Simulation summary

β-Si3N4(0001) surface with 6.0 NH2/nm² and 6.0 NH/nm², reaction N-H* + SiMe4 → N-SiMe3* + CH4 (first ligand exchange), in-plane supercell area of 1.50 nm² / RPBE//r2SCAN+rVV10 (remark: not checked against measurements) / adsorption energy before reaction (negative if bound): 0.19 eV / reaction energy (from the separated reactants to the separated products): -0.25 eV / reaction energy (from the separated reactants to the adsorbed products, before desorption): -0.17 eV / desorption energy of the gaseous product: -0.08 eV
(100)-oriented LiF surface, ligand transfer F* + Si(CH3)4 → CH3* + SiF(CH3)3, which hands CH3 to a top Li atom (originally bonded to 5 F), surface area of 1.18 nm² per cell / HSE06-D3(BJ)//r2SCAN+rVV10 (remark: not checked against measurements) / adsorption energy before reaction (negative if bound): -0.51 eV / reaction energy (from the separated reactants to the separated products): 1.90 eV / reaction energy (from the separated reactants to the adsorbed products, before desorption): 2.39 eV
non-crystalline SiO2 with free OH at an areal density of 1.4 nm⁻², etch step (*O)Si(OH)3 + H2O(g) → *OH + Si(OH)4(g) (H2O breaking the last Si-O back bond; once the site has reacted with 2 H2O), initial d(Si-O) = 1.61, 1.63, 1.63, 1.63 Å at the reacting Si, 1.63 Å bond broken, cell area 1.45 nm² / r2SCAN+rVV10 (remark: not checked against measurements; one patch of a glass that a learned potential made; one site of one small amorphous model; the reference surface relaxed to a lower form; the surface is metastable, as it has a lower form) / adsorption energy before reaction (negative if bound): -0.69 eV / reaction energy (from the separated reactants to the separated products): 0.99 eV / reaction energy (from the separated reactants to the adsorbed products, before desorption): -0.28 eV / desorption energy of the gaseous product: 1.26 eV
clean m-WO3(001), etch step SF6(g) → F (on 1 W) + SF5 (on 1 O) (SF6 breaking its S-F bond), surface area of 1.08 nm² per cell / r2SCAN+rVV10 (remark: not checked against measurements) / adsorption energy before reaction (negative if bound): -0.48 eV / reaction energy (from the separated reactants to the product): -0.39 eV / energy of the same dissociation (from the separated reactants to its lowest product found, which may be bonded otherwise than in the equation): -0.56 eV
H-covered Si(111) with one adatom bound to each topmost Si, etch step (*Si)SiI3 + I2(g) → *SiI + SiI4(g) (I2 breaking the last Si-Si back bond; once the site has reacted with 2 HI), simulation cell of 1.15 nm² / rev-vdW-DF2//r2SCAN+rVV10 (remark: not checked against measurements) / adsorption energy before reaction (negative if bound): -0.62 eV
clean mixed-dimer GaP(001)-(2×4) surface, reaction Ga(C2H5)3(g) → Ga(C2H5)2* + C2H5* (dissociative adsorption; Ga(C2H5)2 goes to the P atom and C2H5 to the Ga atom) at the two atoms of one dimer (bare Ga and bare P), A = 2.36 nm² per surface cell / r2SCAN+rVV10 (remark: not checked against measurements) / adsorption energy before reaction (negative if bound): -1.16 eV / reaction energy (from the separated reactants to the product): -1.61 eV
bare monoclinic HfO2(-111), reaction AlMe2(OiPr) → AlMe(OiPr)* + Me* (dissociative adsorption), in-plane supercell area of 1.31 nm² / RPBE//r2SCAN+rVV10 (remark: not checked against measurements) / adsorption energy before reaction (negative if bound): -1.46 eV / reaction energy (from the separated reactants to the product): -0.87 eV
H-covered Ge(111) with one adatom bound to each topmost Ge, etch step (*Ge)3GeCl + Cl2(g) → (*Ge)2GeCl2 + *GeCl (Cl2 breaking the Ge-Ge back bond), simulation cell of 1.25 nm² / RPBE//r2SCAN+rVV10 (remark: not checked against measurements) / adsorption energy before reaction (negative if bound): 0.09 eV
2×1 dimer-reconstructed diamond(100) surface, one F per dimer atom, etch step (*C)2CF2 + H(g) → (*C)CHF2 + *C• (H• breaking the C-C back bond; once the site has reacted with 1 F2), surface area of 1.01 nm² per cell / HSE06-D3(BJ)//r2SCAN+rVV10 (remark: not checked against measurements) / adsorption energy before reaction (negative if bound): -0.02 eV / reaction energy (from the separated reactants to the product): -2.15 eV / reaction energy (from the separated reactants to the product, at the best site found): -2.83 eV
dimer-reconstructed (100) face of Si0.5Ge0.5 with OH bound to each dimer's silicon atom and H to its germanium partner, alternating sides along the row, etch step (*Ge)(*GeH)(*Si)Si(OH) + HBr(g) → (*Ge)(*Si)SiBr(OH) + *GeH2 (HBr breaking the Si-Ge dimer bond), silicon atom with starting bonds of 1.66 Å to oxygen, 2.36 Å to silicon and 2.40 and 2.46 Å to germanium, losing the 2.46 Å bond, 1.22 nm² simulation cell / RPBE//r2SCAN+rVV10 (remark: not checked against measurements; one random arrangement of the alloy) / adsorption energy before reaction (negative if bound): -0.09 eV / reaction energy (from the separated reactants to the product): -0.33 eV
bare anatase TiO2(001) surface, etch step *TiCl + HCl(g) → *TiCl-Cl + H (on 1 O) (HCl splitting its H-Cl bond; once the site has reacted with 1 HCl), surface area of 1.28 nm² per cell / rev-vdW-DF2//r2SCAN+rVV10 (remark: not checked against measurements; the surface is metastable, as it has a lower form) / adsorption energy before reaction (negative if bound): -0.28 eV
(10-10) surface of AlN with one NH2 group on each outermost aluminum atom and one hydrogen atom on each outermost nitrogen atom, reaction N-AlCl2* + NH2 → N-AlCl(NH2)* + Cl (ligand's substitution by a radical; following N-H* + AlCl3 → N-AlCl2* + HCl; the grafted Al is bonded to one N and two NH2 of the surface), in-plane supercell area of 0.93 nm² / HSE06-D3(BJ)//r2SCAN+rVV10 (remark: not checked against measurements) / adsorption energy before reaction (negative if bound): -0.24 eV / reaction energy (from the separated reactants to the separated products): 0.81 eV / reaction energy (from the separated reactants to the adsorbed products, before desorption): -0.49 eV / desorption energy of the gaseous product: 1.30 eV
bare bixbyite Y2O3(111), etch step *Y + *OH + HF(g) → *Y-F + H2O(g) (HF turning OH into H2O; once the site has reacted with 1 HF), 1.94 nm² cell / HSE06-D3(BJ)//r2SCAN+rVV10 (remark: not checked against measurements) / adsorption energy before reaction (negative if bound): -1.19 eV / reaction energy (from the separated reactants to the separated products): -0.52 eV / reaction energy (from the separated reactants to the adsorbed products, before desorption): -1.37 eV / desorption energy of the gaseous product: 0.85 eV
InAs(001)-β2(2×4), clean, reaction H2(g) → H* + H* (dissociative adsorption) at the two atoms of one dimer (bare As and bare As), top-dimer site, 2.96 nm² simulation cell / HSE06-D3(BJ)//r2SCAN+rVV10 (remark: not checked against measurements) / adsorption energy before reaction (negative if bound): -0.13 eV / reaction energy (from the separated reactants to the product): 0.73 eV
bare α-Al2O3(0001), reaction AlMe2(OiPr) → AlMe(OiPr)* + Me* (dissociative adsorption), in-plane supercell area of 1.37 nm² / HSE06-D3(BJ)//r2SCAN+rVV10 (remark: not checked against measurements) / adsorption energy before reaction (negative if bound): -5.17 eV / reaction energy (from the separated reactants to the product): -5.19 eV / reaction energy (from the separated reactants to the product, at the best site found): -5.23 eV
clean (2×2)-reconstructed GaAs(111)A surface, reaction Sb(CH3)3(g) → Sb(CH3)2* + CH3* (dissociative adsorption; Sb(CH3)2 goes to the Ga atom and CH3 to the As atom) at two bonded surface atoms (bare Ga and bare As), A = 1.66 nm² per surface cell / HSE06-D3(BJ)//r2SCAN+rVV10 (remark: not checked against measurements) / adsorption energy before reaction (negative if bound): -1.07 eV / reaction energy (from the separated reactants to the product): -0.49 eV
clean (110)-oriented InSb surface, reaction PH3(g) → PH2* + H* (dissociative adsorption; PH2 goes to the In atom and H to the Sb atom) at two bonded surface atoms (bare In and bare Sb), A = 1.80 nm² per surface cell / RPBE//r2SCAN+rVV10 (remark: not checked against measurements) / adsorption energy before reaction (negative if bound): -0.13 eV / reaction energy (from the separated reactants to the product): 0.24 eV
bare TiN(100), reaction AlEt3 → AlEt2* + Et* (dissociative adsorption), 1.16 nm² cell / rev-vdW-DF2//r2SCAN+rVV10 (remark: not checked against measurements) / adsorption energy before reaction (negative if bound): -1.90 eV / reaction energy (from the separated reactants to the product): -0.68 eV / reaction energy (from the separated reactants to the product, at the best site found): -0.99 eV
hydroxylated hexagonal La2O3(0001), with 10.0 OH per nm², reaction O-H* + HfCp(NMe2)3 → O-Hf(C5H5)(NMe2)2* + HNMe2 (first ligand exchange), in-plane supercell area of 1.20 nm² / r2SCAN+rVV10 (remark: not checked against measurements; includes a rearrangement of the surface) / adsorption energy before reaction (negative if bound): -1.45 eV
hydroxylated β-Ga2O3(010) with 5.8 terminal and 5.8 bridging OH/nm², reaction O-Sn(iPr)(NMe2)2* + H2O → O-Sn(iPr)(NMe2)(OH)* + HNMe2 (co-reactant's ligand exchange; following O-H* + Sn(iPr)(NMe2)3 → O-Sn(iPr)(NMe2)2* + HNMe2; the grafted Sn is bonded to one O and two OH of the surface), A = 1.37 nm² per surface cell / rev-vdW-DF2//r2SCAN+rVV10 (remark: not checked against measurements; the reference surface relaxed to a lower form) / adsorption energy before reaction (negative if bound): -0.91 eV / reaction energy (from the separated reactants to the separated products, at the best site found): -1.11 eV / reaction energy (from the separated reactants to the adsorbed products, before desorption): -0.59 eV
3C-SiC(001)-2×1 with the rest of the surface covered by H, reaction SiCl4(g) → SiCl3* + Cl* (dissociative adsorption) at the two atoms of one dimer (bare Si and bare Si), A = 1.52 nm² per surface cell / rev-vdW-DF2//r2SCAN+rVV10 (remark: not checked against measurements) / adsorption energy before reaction (negative if bound): -0.40 eV / reaction energy (from the separated reactants to the product): -2.63 eV
(110)-oriented MgF2 surface, ligand transfer F* + Sn(acac)2 → acac* + SnF(acac), which hands acac to a top Mg atom (originally bonded to 5 F), surface area of 1.58 nm² per cell / ωB97M-V//r2SCAN+rVV10 (remark: not checked against measurements) / adsorption energy before reaction (negative if bound): -1.43 eV / reaction energy (from the separated reactants to the separated products): -0.59 eV / reaction energy (from the separated reactants to the adsorbed products, before desorption): -1.02 eV / desorption energy of the gaseous product: 0.42 eV
clean (111) face of In2O3 in the bixbyite structure, etch step *In + *OH + HF(g) → *In-F + H2O(g) (HF turning OH into H2O; once the site has reacted with 1 HF), simulation cell of 1.78 nm² / HSE06-D3(BJ)//r2SCAN+rVV10 (remark: not checked against measurements) / adsorption energy before reaction (negative if bound): -1.18 eV / reaction energy (from the separated reactants to the separated products): -0.13 eV / reaction energy (from the separated reactants to the adsorbed products, before desorption): -0.50 eV / desorption energy of the gaseous product: 0.38 eV
bare monoclinic ZrO2(-111), reaction InMe3 → InMe2* + Me* (dissociative adsorption), in-plane supercell area of 1.33 nm² / RPBE//r2SCAN+rVV10 (remark: not checked against measurements) / adsorption energy before reaction (negative if bound): 0.00 eV / reaction energy (from the separated reactants to the product): 0.17 eV / reaction energy (from the separated reactants to the product, at the best site found): 0.46 eV